Computed values

| Crystal | Space group | Case | Theory | Remark | Result |
|---|---|---|---|---|---|
| a-InGaZnO (In:Ga:Zn = 5:1:6) with one O atom replaced by F | - | O site with d(O–Ga) = 1.84 Å and d(O–In) = 2.06, 2.16 Å in the defect-free cell, ε_F at CBM, μ = ½E(F2) and ½E(O2) | r2SCAN meta-GGA | a learned potential made the glass; not checked against measurements; one site in one model; includes a lasting rearrangement of the glass | formation energy at charge +1 -1.38 eV |
| amorphous InGaZnO4 with 6.9 OH/nm² | - | band of the symmetric C-H stretch of CH3 bonded to Al (one mode per cell) at the reacting site after the step O-H* + O-AlMe2* → (O)2AlMe* + CH4 (earlier: AlMe3 monomer binds at O-H and loses Me as CH4), computational cell 1.2 nm² in area | r2SCAN+rVV10 | one small patch, and a learned potential made the glass; noisy force constants; the product may have lower forms | Cartesian IFC between the bonded atoms in the bond direction 29.8 eV/Å² |
| the reaction Ir(CH2CHCH2)3* + O* → Ir(CH2CHCH2)2(CH2CHCH)* + OH* on Ir(111) precovered with 7.4 O per nm² | - | 1.61 nm² cell | rev-vdW-DF2 | this method missed its lab check on clean surfaces' barriers; the barrier may be far too high, as the path may not begin at the reactant's lowest pose | activation energy relative to the separately adsorbed reactants 1.38 eV |
| bare monoclinic HfO2(-111) | - | band of the torsion of CH3 bonded to N (mixed with the skeletal bend at N bonded to two C and Hf; the 2nd highest in wavenumber of 3 such; one mode per cell) at the reacting site after the step SiMe2(NMe2)2 → SiMe2(NMe2)* + NMe2*, 1.3 nm² cell | r2SCAN+rVV10 | the product may have lower forms | relative contribution of the named vibration to the band 28 % |
| surface reaction CH3CH2OH_ads → CH2CH2OH_ads + H_ads on Mo(110) with 1.8 × 10¹⁴ cm⁻² of preadsorbed CH2CHCHCH2 | - | slab area 1.12 × 10⁻¹⁴ cm² per cell | harmonic transition-state theory on optB88-vdW//rev-vdW-DF2 | the same calculation in rev-vdW-DF2 missed its lab check on clean surfaces' barriers; the layer has a lower arrangement that the search missed | log10(k_1/s⁻¹), forward step, T = 200 °C 4.7; log10(k_1/s⁻¹), forward step, T = 300 °C 6.1; log10(k_1/s⁻¹), forward step, T = 400 °C 7.1; log10 of the reverse reaction rate per site in s⁻¹ at unit coverages and 300 °C 2.2 |
| amorphous ternary oxide containing gallium and zinc in a mole ratio of 2 to 1 | - | Ga atom (with a share of the trapped electrons; neighbours O at 1.83, 1.97 and 2.00 Å; nearest metal Ga at 2.46 Å; 2.41 Å from the defect) at interstitial H (charge -1; as a hydroxyl; nearest metals Zn at 2.4 Å, Ga at 2.4 Å, Ga at 2.4 Å, Zn at 2.5 Å and Ga at 2.6 Å) | r2SCAN meta-GGA | a learned potential made the glass; metals trap two of the electrons; includes a lasting rearrangement of the glass | n_s(defect) − n_s(no defect) within the same atom's sphere 0.13 |
| SiH2Cl2* → SiHCl2* + H* on Co/Si-terminated CoSi(100) with 1.9 Cp/nm² preadsorbed | - | slab area 1.56 × 10⁻¹⁴ cm² per cell | harmonic transition-state theory on r2SCAN+rVV10//rev-vdW-DF2 | the same calculation in rev-vdW-DF2 missed its lab check on clean surfaces' barriers; the slab's lower magnetic state isn't used | log10(k_1/s⁻¹), forward step, T = 200 °C 10.7; log10(k_1/s⁻¹), forward step, T = 300 °C 11.2; log10(k_1/s⁻¹), forward step, T = 400 °C 11.5; log10 of the reverse reaction rate per site in s⁻¹ at unit coverages and 300 °C 9.6; log10 of the reactive sticking probability at 300 °C, assuming no blocking by the layer 0.0 |
| aqueous-phase scission of the aluminum–phosphorus bond in AlCl2(H2O)-PH2 (a molecular model for AlP) by HBr | - | 3 extra explicit H2O, [preassociated etchant] = 1 M, via initial coordination of the entering group to the metal | ωB97M-V/C-PCM//B3LYP-D4 | this method missed its lab check; includes the metal's uptake of water; the metal may hold too few waters | product-complex free energy at 25 °C, referenced to the free reactants -87.3 kJ mol⁻¹ |
| corundum (alumina) | - | N-on-O substitution complexed with a Mg-on-Al substitution (N_{O}–Mg_{Al}), charge +3, spin 1/2, about C1 symmetry, nucleus: O with 3 Al at 1.83 to 1.90 Å and 1 Mg at 1.89 Å, 2.68 Å from the atom with the most spin | r2SCAN on HSE06 geometries | - | ¹⁷O NQCC -2.20 MHz; net unpaired spin inside the atomic Voronoi polyhedron 0.012 electrons |
| amorphous In-Ga-Zn-O (In:Ga:Zn = 4:1:1) | - | O atom (bonded to 2 In and 2 Zn; 3.33 Å from the defect) at an O vacancy holding two H (charge +2; as one H on metal and a hydroxyl; the missing O was bonded to 4 In; nearest metals In at 2.1 Å, In at 2.3 Å, In at 2.5 Å, In at 2.6 Å and Ga at 3.3 Å) | r2SCAN meta-GGA | not checked against measurements; a learned potential made the glass; without the cell's charged background, about 0.2 eV higher per unit of positive charge; with the core hole its sign may differ | initial-state O 1s core-level binding energy shift relative to the O average in the defect-free film 0.06 eV; O 1s binding energy shift without final-state effects, relative to the same atom in the absence of the defect -0.06 eV |
| C-type scandium oxide | - | Ni interstitial (Ni_{i}) | DD-RSH-CAM | a lower state may be missing; less sure for a partly filled d or f shell; a charge may not be stable; the carriers may be the host's own; the host's gap may be too wide; this method missed its lab check | (4+/3+) thermodynamic transition level above the valence band edge 0.24 eV; (4+/3+) thermodynamic transition level below the conduction band edge 7.03 eV |
| clean Ru(0001) | - | N atom (bonded to 2 C and Zr) of intact adsorbed ZrCp(NMe2)3, areal coverage of 0.99 per square nanometer | r2SCAN ΔSCF on r2SCAN+rVV10 geometries | its lab check passed, but had no case like this; partly dissociated, with a bond stretched by over 18%; the hole is probably overscreened in this small cell; a charge-transfer final state, so the main line may lie higher | binding energy of the N 1s photoemission line (zero at the Fermi level, calibrated using one measured line) 398.02 eV |
| reaction Zr(CH3)CpCl2* + H* → ZrCpCl2* + CH4* on Al-terminated D023-ZrAl3(110) | - | - | r2SCAN+rVV10//rev-vdW-DF2 | this method puts whole depositions too far uphill | surface reaction energy ΔE, each adsorbate in its own cell -0.58 eV |
| MoSi2 | I4/mmm | cleavage through a sheet of Cr on Mo sites in the (001) plane, C11b structure, 2.44 Cr per nm² or 1 per 4 primitive cells of the plane, neutral cell, cut between atomic planes 1.33 Å apart, with Si outermost on both sides | r2SCAN+rVV10 on r2SCAN geometries | not checked against measurements | change in relaxed cleavage energy per chromium atom (energy of segregation from the crystal to the cleaved surface, negative means embrittlement) -0.19 eV; relative change in relaxed cleavage energy compared with the pristine crystal -1.3 %; relaxed work of separation W_sep (both surfaces combined) 5.40 J m⁻² |
| Al(C2H5)3* on Al/Ni-terminated NiAl(110) bearing 1.2 pre-adsorbed 1,4-diisopropyl-1,4-diazabutadiene (iPr-dad) molecules per nm² | - | 1.64 nm² cell, iPr-dad: 1,4-diisopropyl-1,4-diazabutadiene | RPBE//rev-vdW-DF2 | the same calculation in rev-vdW-DF2 missed its lab check on clean surfaces; the clean surface's cell may differ in width | coverage-induced change in adsorption energy from the clean surface (positive if weaker) 0.98 eV |
| wurtzite gallium nitride | - | Fe-on-Ga substitution complexed with an As-on-N substitution (Fe_{Ga}–As_{N}), charge +2, spin 5/2, about Cs symmetry, nucleus: Ga with 4 N at 1.95 to 1.96 Å, 5.81 Å from the atom with the most spin | r2SCAN on HSE06 geometries | a state with opposed spins is lower; not HSE06's ground state; not a gapped ground state in this method; the isotropic part lacks core polarization; in a test radical the isotropic part was over 25% off the all-electron value | A_iso(⁶⁹Ga) -4.72 MHz; ⁶⁹Ga anisotropic hyperfine parameter b (A∥ = a + 2b) 0.20 MHz |
| Ni3Si (trinickel silicide) | Pm-3m | vacancy-mediated Ta diffusion, substitutional on the Ni site, paired with V_Ni | r2SCAN meta-GGA | - | QTAIM charge of Ta in the ground-state configuration 1.28 e; Ta magnetic moment in the lowest-energy configuration 0 μ_B; defect-induced volume change upon relaxation, lowest-energy state 5.7 Å³; minimum Ta-Ni distance in the ground state 2.42 angstrom; minimum Ta-Si distance in the ground state 2.57 angstrom |
| RhSi (rhodium silicide) | Pnma | suspended (010)-oriented film, 0.93 nm in thickness,, 6 atomic layers thick, [100] transport direction, T = 300 K | r2SCAN meta-GGA | not checked against measurements | ballistic Landauer conductance per width 3.21 G₀/nm; conductance per unit cross-section in the ballistic limit 0.268 ×10¹⁵ S/m²; per-area ballistic conductance ratio (G/A)/(G/A)_bulk 2.30; fraction of bulk conductivity at the same constant scattering time 3.86 |
| (110)-oriented silicon with hydrogen surface termination outside the reaction site | - | band of the antisymmetric deformation of SiH3 bonded to Si (mixed with the antisymmetric deformation of SiH3 bonded to Ge; 2 modes per cell) at the reacting site after the step Si2H6(g) → SiH3* + SiH3* (at two bonded surface atoms (bare Si and bare Ge)), computational cell 1.3 nm² in area | DFT (PBEsol) | the product may have lower forms | harmonic vibrational frequency (intensity-weighted average) 873 1/cm |
| wurtzite ZnO | P63mc | Ag on Zn's site next to a vacancy of O, net spin 1 μB at charge 0 and 0 μB at charge -1 | HISS | one charge is never the lowest (negative U); such values missed their lab check | full width at half maximum of the emission band at 0 K for hole capture at charge -1 0.40 eV |
| amorphous In-Ga-Zn-O (In:Ga:Zn = 1:3:6) | - | O atom (bonded to 1 Ga and 2 Zn; 3.39 Å from the defect) at interstitial H (charge -1; as a hydroxyl; nearest metals Zn at 2.4 Å, Ga at 2.4 Å, Ga at 2.6 Å, Ga at 2.8 Å and Zn at 3.1 Å) | LAK on r2SCAN geometries | such values missed their lab check; a learned potential made the glass; metals trap two of the electrons, and in HSE06 such forms are almost never as stable as charge +1 | oxygen-17 quadrupolar coupling C_Q 3.58 MHz |
| AlH2* → AlH* + H* step on a θ-CuAl2(101) slab with mixed Al/Cu termination | - | - | RPBE//rev-vdW-DF2 | this method puts whole depositions too far uphill | surface reaction energy ΔE, each adsorbate in its own cell -0.23 eV |
| m-zirconia | - | vacant O site complexed with a Cl-on-O substitution (Va_{O}–Cl_{O}), charge -1, on the O site with 3 Zr at 2.05 to 2.16 Å, atom: Zr with 5 O at 2.13 to 2.34 Å and 1 Cl at 2.43 Å, 2.1 Å from the defect | HSE06 ΔSCF on r2SCAN geometries | such values missed their lab check, which had only other elements | ΔE_B(Zr 3d) relative to the perfect crystal -3.29 eV |
| w-aluminum nitride | - | Li-on-Al substitution complexed with a B-on-Al substitution (Li_{Al}–B_{Al}), C1-symmetric defect with net charge -2 | RPBE at r2SCAN's lattice | - | shortest B–N bond length at the defect 1.552 angstrom |
| oxygen diffusion along the CSL heterointerface of Cu(111) and Ru(0001) | - | 13:12 surface unit cells, twist angle 16.1°, in-plane strain in Ru of -2.7% and -2.7% | RPBE | the same calculation in r2SCAN missed its lab check; an idealized interface; metastable, as the host can rebuild around the defect | relative stability of substitutional O (energy above the lowest-energy O state there) 0.38 eV |
| zinc-blende GaAs | F-43m | Te on As's site next to a vacancy of As, net spin 1 μB at charge +1 and 0 μB at charge 0 | HISS | one charge is never the lowest (negative U); one vibration describes it poorly; from an extrapolated curve; such values missed their lab check | mean number of phonons emitted (Huang–Rhys factor) on relaxing in charge state +1 from the charge 0 geometry 66 |
| pre-reactive complex for the protonolysis reaction In(OH)Cl2 + H2O → In(OH)2Cl + HCl in the gas phase | - | multiplicity = 1 | ωB97X-D3(BJ) | - | interatomic distance R(In-Cl) for the bond cleaved during the reaction 2.31 angstrom; Mayer bond order for the indium–chlorine bond that undergoes cleavage in the reaction 0.98; interatomic distance R(H-O) for the bond cleaved during the reaction 0.97 angstrom; Mayer bond order for the hydrogen–oxygen bond that undergoes cleavage in the reaction 0.95; r(In–O) for the bond made in the reaction 2.29 angstrom; In-O MBO (bond formed on reaction) 0.36 |
| NbN (niobium nitride) | P-6m2 | C interstitial (C_{i}), lowest-energy site, kick-out configuration with C on the N site, C coordinated by 1 N, host N displaced from lattice sites | r2SCAN meta-GGA | - | shortest C-N interatomic distance 1.29 angstrom; off-center displacement of C from the vacancy at the nearest ideal N site 0.63 angstrom |
| cubic yttrium oxide | - | vanadium interstitial, in the energetically most favorable arrangement on its migration route | DFT (PBEsol) | not checked against measurements | trace of the relaxation volume tensor for q = +2, E_F at the VBM 7.5 Å³; relaxation volume of the defect with charge +2, electron chemical potential at the CBM 15.7 Å³ |
| amorphous ternary oxide containing indium and gallium in a mole ratio of 1 to 5 | - | O atom (of a hydroxyl; neighbours Ga at 1.95 Å (which has 5 O), In at 2.20 Å (6 O); H at 0.969 Å; 0.97 Å from the defect) at interstitial H (charge -1; as a hydroxyl; nearest metals Ga at 2.5 Å, In at 2.7 Å, Ga at 2.7 Å, Ga at 2.9 Å and Ga at 2.9 Å) | LAK ΔSCF on r2SCAN geometries | a learned potential made the glass; metals trap two of the electrons, and in HSE06 such forms are almost never as stable as charge +1; without the cell's charged background, about 0.2 eV higher per unit of positive charge | O 1s binding energy relative to the average for oxygen in the defect-free film 0.91 eV |
| gaseous PH2(OtBu) | - | name: (tert-butoxy)phosphine | G0W0@ωB97X-D3(BJ)//ωB97X-D3(BJ) | not checked against measurements | binding energy of occupied level 14, counted from the highest, with levels of like energy grouped 20.7 eV; binding energy of occupied level 15, counted from the highest, with levels of like energy grouped 22.7 eV; binding energy of occupied level 16, counted from the highest, with levels of like energy grouped 25.5 eV; binding energy of occupied level 17, counted from the highest, with levels of like energy grouped 31.4 eV |
| zinc-blende gallium phosphide | - | Sb-on-Ga substitution (Sb_{Ga}), spin magnetic moments of 0 and 1 μB in charge states +2 and +1, respectively | DD-r2SCAN | such values missed their lab check | PL band width W(0 K) for electron capture by the +2 state 0.20 eV; full width at half maximum of the emission band at 0 K for hole capture at charge +1 0.20 eV |